Simulation summary

Within r2SCAN meta-GGA, decohesion at a (100) layer of manganese atoms substituting for molybdenum in molybdenum [Im-3m, #229] (Mn coverage 2.52 atoms nm⁻² or 1 per 4 primitive 1×1 cells of the plane, no net cell charge, cut through a 1.58 Å interlayer gap, Mn embedded in the bulk before separation) (remark: r2SCAN probably overstates the clean faces' magnetism) is found to have a partial charge on manganese from Bader analysis of 0.20 e, a minimum Mn-Mo distance of 2.741 Å, an atomic magnetic moment of manganese of 3.31 Bohr magnetons and a dilation normal to the plane of the sheet of -0.02 Å. Within r2SCAN meta-GGA, a Mn dopant on a N site in Ta5N6 [P63/mcm, #193] (remark: a structure wasn't relaxed in its final electronic state) is found to have a partial charge on manganese from Bader analysis of 0.01 e, an atomic magnetic moment of manganese of 1.86 Bohr magnetons, a trace of the relaxation volume tensor of 3.8 Å^3, a minimum Mn-N distance of 2.27 Å and a minimum Mn-Ta distance of 2.28 Å.